According to PBEsol, beta-V₂Cu₂O₇ [C2/c, No. 15] (remark: not the ground state) has a magnetization M of 0.18 μ_B/atom.
According to v2-sregTM, the (112̄0) Cu₂NiPd surface [R3̄m, No. 166] (thickness t = 7.8 Å) has a magnetization M of 0.10 μ_B/atom.
At the optB88-vdW level, CoIr₂Ru [Cm, No. 8] shows a magnetization M of 0.31 μ_B/atom.
At the PBEsol level, a film with its surfaces parallel to the (101) planes of CrW₂ (≈12-Å-thick layer, film plane {310} in the underlying cubic frame, outermost W exchanged for Mn) (remark: doubtful) shows a magnetization M of 0.37 μ_B/atom.
According to r²SCAN, Ni₆PdFe₃ [P2₁/m, No. 11] has a magnetization M of 1.38 μ_B/atom.
At the LDA level, Al₃Fe₄ [I4/mmm, No. 139] shows a magnetization M of 1.23 μ_B/atom.
According to mTASK, Ni₂Co₃Ir [P3m1, No. 156] has a magnetization M of 1.31 μ_B/atom.
At the HSE03 level, MoCu₂Br₆ [R3̄, No. 148] shows a magnetization M of 0.22 μ_B/atom.